Sr2CaZr2O7 in I4mm, on the lattice of Sr2CaTi2O7; PBE; average nearest-neighbor distance ⟨dNN⟩: 2.090 Å; mean Zr-site bond distance (CN = 6): 1.995 Å